Calculated properties

| crystal | space group | system | expt. | functional | remark | result |
|---|---|---|---|---|---|---|
| tetragonal Zr2TiAu | P4_2/mmc | - | - | r2SCAN | - | density of states within about 0.2 eV of the Fermi level 0.971 states/eV per atom |
| tetragonal zinc orthosilicate (Zn2SiO4) | I-42m | - | Zn2SiO4 (willemite, R-3): band gap = 5.4 eV | PBE0 | - | calculated band gap 5.3 eV |
| tetragonal ordered Ga0.2Al0.8N | I4/m | under 8 GPa pressure | - | r2SCAN | without LO-TO splitting | highest zone-center phonon frequency 745 cm-1 |
| tetragonal digallium pentatelluride (Ga2Te5) | I4/m | +0.75% strain applied along the [100] axis | - | LDA | - | lowest optical phonon at the zone centre (negative if imaginary) 61.83 cm⁻¹ |